Simulation summary

titanium orthosilicate [P2]
functional: PBEsol
mean atomic volume: 16 Å³/atom